Calculated properties

MACE-MPA-0 (machine-learned potential) gives CoCr2SnO6 (space group #146) a second-order elastic constant C44 of 79.42 GPa, a Poisson's ratio from the Hill-averaged bulk and shear moduli of 0.316, a polycrystalline P-wave velocity of 6.935 km/s, a polycrystalline transverse sound velocity of 3.594 km/s and an elastic Debye temperature θ_D of 538.2 K.
PET-OMat-S (machine-learned potential) predicts that NiCo2Ga3 (space group #123) has a second-order elastic constant C44 of 93.88 GPa, a Poisson's ratio from the Hill-averaged bulk and shear moduli of 0.351, a polycrystalline P-wave velocity of 5.173 km/s, a polycrystalline transverse sound velocity of 2.481 km/s and an elastic Debye temperature θ_D of 361.6 K.